Simulation summary

formula	symmetry	system	functional	remark	result
Ge1 Hg1 S1	P3m1	(0001) plane strained biaxially by +1.2%	r2SCAN+rVV10	-	volume per atom 25.3 Å³ per atom
Bi2AsP5S12	Pm	-	HSE06+D3(BJ)	doubtful: it includes the strain energy of another functional's geometry	ΔH$_{mix}$ relative to BiAs$_{3}$S$_{6}$ (P21/m) and BiP$_{3}$S$_{6}$ (P21/m) 0.125 meV/atom